DFT results

Within DFT (r2SCAN), CoNi7 in Fm-3m is found to have a net magnetization of 0.86 μ_B/atom.

Within r²SCAN+rVV10, the (510) surface of Ag3Pb2Cl7 in Cmc21 is found to have a surface energy of 0.32 J m-2.

Within hybrid DFT (HSE06), AgInGeS4 in I-4 is found to have a calculated direct band gap of 2.63 eV.

Within the Bethe-Salpeter equation for an X-ray absorption spectrum (on r²SCAN's bands), SbB3O6 in C2 (remark: at one of O's 3 sites) is found to have a BSE absorption cross-section at the first O K-edge peak of 0.97 Mb.

Within DFT (r2SCAN), CdIn2GeN4 in Pmn21 is found to have an enthalpy of formation of -0.10 eV/atom.

ScTe5 in P-1 was studied in hybrid DFT (HSE06), where its calculated direct band gap equals 0.94 eV, its crystal density equals 5.43 g cm⁻³ and its signed distance to the hull of all other phases (positive above) equals 177 meV per atom.

Pd4AuBi in C2/m was studied in DFT (LDA), where its atomic volume equals 16.0 Å³/atom.

Within DFT (r2SCAN), H-phase Ti2CS is found to have a ρλ product of 29.4 10⁻¹⁶ Ω m², a best-axis resistivity scaling figure of merit ρ0 × λ of 26.8 10⁻¹⁶ Ω m², a resistivity scaling figure of merit ρ0 × λ (worst axis) of 36.2 10⁻¹⁶ Ω m² and a degree of current spin polarization (negative when minority-spin dominated) of 0.00 %.

Within DFT (r2SCAN), Fe6Ga2B in Fm-3m is found to have a maximum on-site magnetic moment of 2.47 Bohr magnetons, a μ_0M_s of 1.61 T and an unsigned degree of spin polarisation at EF of 59 %.

Tc2PdPt8 in C2/m was studied in DFT (r2SCAN), where its atomic volume equals 15.0 Å³/atom.

Ba3Sb2O6 in P-1 was studied in DFT (r2SCAN), where its enthalpy of formation equals -2.40 eV/atom.

Within Boltzmann equation in r²SCAN, BaH(OH) in Pnma (temperature: 300, grain: 20) is found to have a mean phonon Γ/ω at room temperature (r2SCAN BTE) of 24.36 %.